r2SCAN meta-GGA run on monoclinic Sc2InAlGaN5 [Cm] finished: ρ = 5.777 g/cm3, ⟨d_NN⟩ = 2.118 angstrom, lattice parameter a = 10.23 angstrom, cell parameter along the b axis = 3.132 angstrom, unit-cell edge length c = 7.661 angstrom, cell angle beta (conventional cell) = 119.6 °
r2SCAN meta-GGA run on monoclinic BaCa3Ag4Sn4 [C2] finished: ρ = 6.162 g/cm3, ⟨d_NN⟩ = 2.963 angstrom, lattice parameter a = 9.068 angstrom, cell parameter along the b axis = 8.416 angstrom, unit-cell edge length c = 9.060 angstrom, cell angle beta (conventional cell) = 114.9 °
r2SCAN meta-GGA run on Na2LiAu3C6 [R32] finished: ρ = 5.123 g/cm3, ⟨d_NN⟩ = 1.735 angstrom, lattice parameter a = 7.193 angstrom, unit-cell edge length c = 15.54 angstrom, average bond length from Li to its 6 closest atoms = 2.287 angstrom, average bond length from Na to its 6 closest atoms = 2.592 angstrom
DFT (PBEsol) run on WN [P63mc] finished: ρ = 16.50 g/cm3, ⟨d_NN⟩ = 2.152 angstrom, lattice parameter a = 5.663 angstrom, unit-cell edge length c = 5.736 angstrom, ⟨d_NN⟩ (W site, 6-fold coordination) = 2.177 angstrom [experiment: WN (hexagonal, P-6m2): density 15940 kg/m³]
r2SCAN meta-GGA run on monoclinic HgPbSn2Te4 [P2/m] finished: ρ = 7.520 g/cm3, ⟨d_NN⟩ = 3.139 angstrom, lattice parameter a = 7.790 angstrom, cell parameter along the b axis = 4.470 angstrom, unit-cell edge length c = 7.817 angstrom, cell angle beta (conventional cell) = 110.4 °
r2SCAN meta-GGA run on monoclinic NbSi4GeC4 [Cm] finished: ρ = 4.280 g/cm3, ⟨d_NN⟩ = 1.938 angstrom, lattice parameter a = 17.25 angstrom, cell parameter along the b axis = 3.119 angstrom, unit-cell edge length c = 4.859 angstrom, cell angle beta (conventional cell) = 104.7 °
r2SCAN meta-GGA run on rhombohedral NaLaLi2Cl6 [R3] finished: ρ = 2.692 g/cm3, ⟨d_NN⟩ = 2.557 angstrom, lattice parameter a = 6.774 angstrom, unit-cell edge length c = 18.09 angstrom, average bond length from Li to its 6 closest atoms = 2.614 angstrom
r2SCAN meta-GGA run on Pd2AuSn2 [P-3m1] finished: ρ = 10.88 g/cm3, ⟨d_NN⟩ = 2.743 angstrom, lattice parameter a = 4.550 angstrom, unit-cell edge length c = 5.510 angstrom, ⟨d_NN⟩ (Au site, 6-fold coordination) = 2.809 angstrom
r2SCAN meta-GGA run on cubic ordered InAs0.25P0.75 [Pm-3m], -1% uniaxial strain along [110] finished: ρ = 6.130 g/cm3, ⟨d_NN⟩ = 2.766 angstrom, min. In–1NN distance = 2.766 angstrom, longest In–X distance (X = first-shell neighbor) = 2.776 angstrom, average transverse strain = 0.311 %
r2SCAN meta-GGA run on cubic CsCaBr3, +1% uniaxial strain along [001] finished: ρ = 3.651 g/cm3, ⟨d_NN⟩ = 3.095 angstrom, min. Ca–1NN distance = 2.852 angstrom, longest Ca–X distance (X = first-shell neighbor) = 2.885 angstrom, average transverse strain = -0.149 % [experiment: CsCaBr3 (Pm-3m): density 3.72 g/cm³ (Eu2+-doped)]
r2SCAN meta-GGA run on Al2SiSe [I-42d] finished: ρ = 2.853 g/cm3, ⟨d_NN⟩ = 2.447 angstrom, lattice parameter a = 5.703 angstrom, unit-cell edge length c = 11.53 angstrom, ⟨d_NN⟩ (Se site, 4-fold coordination) = 2.546 angstrom
r2SCAN meta-GGA run on Ba2Ag2Al [Immm] finished: ρ = 5.616 g/cm3, ⟨d_NN⟩ = 3.065 angstrom, lattice parameter a = 4.726 angstrom, cell parameter along the b axis = 6.289 angstrom, unit-cell edge length c = 10.29 angstrom, ⟨d_NN⟩ (Ba site, 15-fold coordination) = 3.785 angstrom
r2SCAN meta-GGA run on tetragonal Zr2P2S [I4/mmm] finished: ρ = 3.002 g/cm3, ⟨d_NN⟩ = 2.464 angstrom, lattice parameter a = 4.959 angstrom, unit-cell edge length c = 12.43 angstrom, ⟨d_NN⟩ (P site, 4-fold coordination) = 2.583 angstrom
r2SCAN meta-GGA run on TiIn [Pnma] finished: ρ = 7.044 g/cm3, ⟨d_NN⟩ = 2.853 angstrom, lattice parameter a = 5.503 angstrom, cell parameter along the b axis = 4.852 angstrom, unit-cell edge length c = 5.745 angstrom, ⟨d_NN⟩ (In site, 2-fold coordination) = 2.863 angstrom
HSE06 hybrid DFT run on rhombohedral AgRhS2 [R-3m] finished: ρ = 5.900 g/cm3, ⟨d_NN⟩ = 2.365 angstrom, lattice parameter a = 3.545 angstrom, unit-cell edge length c = 21.33 angstrom, ⟨d_NN⟩ (Ag site, 2-fold coordination) = 2.378 angstrom
HSE06 hybrid DFT run on tetragonal RbSrSb [P4/nmm] finished: ρ = 3.534 g/cm3, ⟨d_NN⟩ = 3.437 angstrom, lattice parameter a = 5.674 angstrom, unit-cell edge length c = 8.607 angstrom, ⟨d_NN⟩ (Sb site, 5-fold coordination) = 3.391 angstrom
r2SCAN+D3(BJ) run on In3GaTe2SeS [Cm] finished: ρ = 5.158 g/cm3, ⟨d_NN⟩ = 2.596 angstrom, lattice parameter a = 17.90 angstrom, cell parameter along the b axis = 4.061 angstrom, unit-cell edge length c = 7.022 angstrom, cell angle beta (conventional cell) = 100.1 °
HSE06 hybrid DFT run on orthorhombic Na2TaNbO6 [Imm2] finished: ρ = 5.618 g/cm3, ⟨d_NN⟩ = 2.022 angstrom, lattice parameter a = 5.579 angstrom, cell parameter along the b axis = 7.833 angstrom, unit-cell edge length c = 5.625 angstrom, ⟨d_NN⟩ (Na site, 12-fold coordination) = 2.800 angstrom
HSE06 hybrid DFT run on rhombohedral CoIr3Sb4S4 [R3] finished: ρ = 9.675 g/cm3, ⟨d_NN⟩ = 2.426 angstrom, lattice parameter a = 8.465 angstrom, unit-cell edge length c = 10.38 angstrom, ⟨d_NN⟩ (S site, 4-fold coordination) = 2.440 angstrom
r2SCAN meta-GGA run on tetragonal MgGa2SnAs4 [I-42m] finished: ρ = 4.812 g/cm3, ⟨d_NN⟩ = 2.509 angstrom, lattice parameter a = 5.842 angstrom, unit-cell edge length c = 11.77 angstrom, ⟨d_NN⟩ (Mg site, 4-fold coordination) = 2.576 angstrom
r2SCAN meta-GGA run on ScInZr2B4 [Cmmm] finished: ρ = 5.405 g/cm3, ⟨d_NN⟩ = 2.412 angstrom, lattice parameter a = 6.719 angstrom, cell parameter along the b axis = 9.735 angstrom, unit-cell edge length c = 3.621 angstrom, ⟨d_NN⟩ (B site, 6-fold coordination) = 2.458 angstrom
DFT (PBEsol) run on trigonal Rb2SrO2 [P-3m1] finished: ρ = 3.829 g/cm3, ⟨d_NN⟩ = 2.616 angstrom, lattice parameter a = 3.787 angstrom, unit-cell edge length c = 10.15 angstrom, ⟨d_NN⟩ (Rb site, 7-fold coordination) = 3.224 angstrom
r2SCAN meta-GGA run on rhombohedral CdPbO3 [R-3] finished: ρ = 8.721 g/cm3, ⟨d_NN⟩ = 2.167 angstrom, lattice parameter a = 5.679 angstrom, unit-cell edge length c = 15.04 angstrom, ⟨d_NN⟩ (Cd site, 6-fold coordination) = 2.336 angstrom
r2SCAN meta-GGA run on ZnLaPt2Al2 [P-3m1] finished: ρ = 9.435 g/cm3, ⟨d_NN⟩ = 2.670 angstrom, lattice parameter a = 4.309 angstrom, unit-cell edge length c = 7.098 angstrom, ⟨d_NN⟩ (Zn site, 12-fold coordination) = 2.811 angstrom